SnSi2CGe2 [P3m1], -2% uniaxial strain along [0001] | r2SCAN | volume per atom 19 Å^3/atom